Simulation summary

an isolated pair of neutral Cr and Ge atoms, lowest electronic state found, classical scattering by the repulsive part of the potential, by centre-of-mass energy by scalar-relativistic Hartree-Fock (remark: not checked against measurements) => transport cross-section σ_tr at E = 100 eV 3.78 Å², transport cross-section σ_tr at E = 300 eV 2.28 Å², transport cross-section σ_tr at E = 1000 eV 1.14 Å², transport cross-section σ_tr at E = 3000 eV 0.581 Å²
free pair of neutral technetium and lead atoms, lowest electronic state found, classical scattering, repulsive part of the potential, vs. center-of-mass energy by scalar-relativistic MP2 (remark: not checked against measurements; less sure, as one determinant describes the pair poorly) => transport cross-section σ_tr at E = 100 eV 5.68 Å², transport cross-section σ_tr at E = 300 eV 3.67 Å², transport cross-section σ_tr at E = 1000 eV 2.11 Å², transport cross-section σ_tr at E = 3000 eV 1.18 Å²
free pair of neutral boron and cadmium atoms, lowest electronic state found, classical scattering, repulsive part of the potential, vs. center-of-mass energy by scalar-relativistic ωB97M-V (remark: not checked against measurements) => transport cross-section σ_tr at E = 100 eV 2.48 Å², transport cross-section σ_tr at E = 300 eV 1.42 Å², transport cross-section σ_tr at E = 1000 eV 0.659 Å², transport cross-section σ_tr at E = 3000 eV 0.281 Å²
free pair of neutral yttrium and tellurium atoms, lowest electronic state found, classical scattering, repulsive part of the potential, vs. center-of-mass energy by scalar-relativistic ωB97M-V (remark: not checked against measurements) => transport cross-section σ_tr at E = 100 eV 5.71 Å², transport cross-section σ_tr at E = 300 eV 3.48 Å², transport cross-section σ_tr at E = 1000 eV 1.89 Å², transport cross-section σ_tr at E = 3000 eV 1.00 Å²